First-principles data

At the r2SCAN level, Mg2Au3Ag4 (C2/m) shows a density of states within about 0.2 eV of the Fermi level of 0.231 states/eV per atom.